DFT results

## isolated neutral Rb–Ag diatomic system, lowest-energy state found, separate α and β spatial orbitals
scalar-relativistic r2SCAN results
number of spin-up minus spin-down electrons with the atoms 0.3 Å apart: 2
number of spin-up minus spin-down electrons with the atoms 0.4 Å apart: 2
number of spin-up minus spin-down electrons with the atoms 0.45 Å apart: 4
number of spin-up minus spin-down electrons with the atoms 0.5 Å apart: 2
number of spin-up minus spin-down electrons with the atoms 0.6 Å apart: 2
number of spin-up minus spin-down electrons with the atoms 0.7 Å apart: 2

## isolated neutral S–Ir diatomic system, lowest-energy state found, separate α and β spatial orbitals
scalar-relativistic r2SCAN results
number of spin-up minus spin-down electrons with the atoms 1.3 Å apart: 1
number of spin-up minus spin-down electrons with the atoms 1.4 Å apart: 1
number of spin-up minus spin-down electrons with the atoms 1.5 Å apart: 1
number of spin-up minus spin-down electrons with the atoms 1.6 Å apart: 1
number of spin-up minus spin-down electrons with the atoms 1.8 Å apart: 3
number of spin-up minus spin-down electrons with the atoms 2 Å apart: 3